Computed values

When Te-substituted In2O3 (Ia-3, 3.12% of In atoms replaced, dopant density 9.5×10²⁰ cm⁻³) (periodic array of neutral dopants, site beside 6 O, at the undoped r2SCAN lattice, site symmetry 3) is calculated with r²SCAN (remark: not checked against measurements; another form is close in energy, and other methods may prefer it), the average distance from Te to its nearest neighbors is 2.177 angstrom, the shortest bond length around Te is 2.030 angstrom, the largest first-shell Te–neighbor separation is 2.324 angstrom, the displacement of the Te atom from its ideal lattice site is 0.09 angstrom, the mean nearest-neighbour distance at the substitution site in the pristine host is 2.183 angstrom and the average relative lattice constant change expected on relaxing the supercell is 0.295 %.